DFT results

According to an independent-particle absorption spectrum (r2SCAN+rVV10, shifted to G0W0's gap), PbZrO3 (R3c) (gap: G0W0, wavelength: 589, thickness: 500) has a calculated absorption onset offset E_onset − E_g of 0.00 eV, a refractive index at 589 nm of 2.34 and a birefringence (λ = 589 nm) of 0.032. Experimentally, PbZrO3 (Pbam) has a refractive index of 2.16 (at 589 nm, least principal value).